Simulation summary

We ran DFT (PBEsol) on Ga₅InSb₇Sc in R3m, rhombohedral and found that its formation enthalpy is -0.12 eV atom⁻¹.

We ran OFR2 on C₃Ta₂TiW in R3m, rhombohedral (remark: doubtful: it includes the strain energy of another functional's geometry) and found that its formation enthalpy is -0.60 eV atom⁻¹.

We ran DFT (LDA) on CaPt₂Y in P4/mmm, tetragonal and found that its formation enthalpy is -1.08 eV atom⁻¹.

When Zr3VIn2C2 in P3m1 is calculated with PET-MAD-S 1.6 (machine-learned potential), the formation enthalpy is -0.70 eV atom⁻¹.

We ran DFT (PBEsol) on CuK₄O₂RbSe in P4/mmm, tetragonal and found that its formation enthalpy is -1.09 eV atom⁻¹.

We ran RPA@r²SCAN on Se₂Te in C2, monoclinic and found that its formation enthalpy is -0.01 eV atom⁻¹.

We ran hybrid DFT (HSE06) on ZrCuSn in P63/mmc (remark: doubtful: it includes the strain energy of another functional's geometry) and found that its formation enthalpy is -0.47 eV atom⁻¹.

We ran PET-OMAD-S+D3(BJ) (machine-learned potential) on Sc2SnSe5 in P-1 and found that its formation enthalpy is -1.05 eV atom⁻¹.